DFT results

Zr substituting for Pt in PtTe (space group R-3m) (1 in 14) was studied in optB88-vdW (remark: doubtful: it includes the strain energy of another functional's geometry), where its substitution energy E_sub equals -0.98 eV.
B substituting for C (4-fold site) in GeSi3C3Sn (space group Amm2) (1 in 12) was studied in r²SCAN+D3(BJ)-ATM, where its substitution energy E_sub equals -0.11 eV.
Within r²SCAN+rVV10, Zn substituting for Co in Fe2CoPd9 (space group P4/mmm) (1 in 4) is found to have a substitution energy E_sub of -1.54 eV.
Germanium substituting for tantalum in TaVO5 (space group Pnma, no. 62) (1-in-4 replacement) was studied in r²SCAN+rVV10, where its substitution energy E_sub equals 7.26 eV.
Cobalt substituting for germanium in Ti5Ge3 (space group P6_3/mcm, no. 193) (1-in-12 replacement) was studied in MACE-MPA-0 (machine-learned potential), where its substitution energy E_sub equals 1.44 eV.
Within vdW-DF, arsenic substituting for oxygen in layered lithium niobite (1-in-16 replacement) (remark: doubtful: it includes the strain energy of another functional's geometry) is found to have a substitution energy E_sub of 7.41 eV.
Within PET-OMAD-S (machine-learned potential), tin substituting for indium in Mg2Ag2In (space group P4/mbm, no. 127) (1-in-6 replacement) is found to have a substitution energy E_sub of -0.04 eV.
Within r²SCAN+D3(BJ), C substituting for O (site 1 of 4) in CaAl4O7 (space group C2/c) (1 in 28) is found to have a substitution energy E_sub of 8.96 eV.
Nickel substituting for gallium in Mo2Ga2C (space group P6_3/mmc, no. 194) (1-in-16 replacement) was studied in HSE06, where its substitution energy E_sub equals 1.75 eV.
Within MACE-MPA-0 (machine-learned potential), Sb substituting for P in V5P3 (space group P63/mcm) (1 in 12) is found to have a substitution energy E_sub of 2.83 eV.
Germanium substituting for copper in infinite-layer SrCuO2 (space group P4/mmm, no. 123) (1-in-8 replacement) was studied in vdW-DF3-opt1 (remark: doubtful: it includes the strain energy of another functional's geometry), where its substitution energy E_sub equals -1.37 eV.
Arsenic substituting for tellurium (site 3 of 8) in ordered Cd0.875Zn0.125Te (space group P3m1, no. 156) (1-in-24 replacement) was studied in HSE06 (remark: doubtful: it includes the strain energy of another functional's geometry), where its substitution energy E_sub equals 1.93 eV.
Bromine substituting for iodine in Rb3OI (space group Pm-3m, no. 221) (1-in-7 replacement) was studied in MS0 (remark: doubtful: it includes the strain energy of another functional's geometry), where its substitution energy E_sub equals -0.30 eV.
Within PBEsol, silicon substituting for phosphorus (next to 2 Nb and 4 Ta) in TaNbAsP (space group P1, no. 1) (1-in-12 replacement) is found to have a substitution energy E_sub of 1.53 eV.
Within r2SCAN, Pb substituting for Ta in double perovskite Sr2AlTaO6 (space group Fm-3m) (1 in 4) (remark: doubtful: it includes the strain energy of another functional's geometry) is found to have a substitution energy E_sub of 10.68 eV.
Arsenic substituting for sulfur in AgCuHgGeS4 (space group I-4, no. 82) (1-in-16 replacement) was studied in vdW-DF2 (remark: doubtful: it includes the strain energy of another functional's geometry), where its substitution energy E_sub equals 1.13 eV.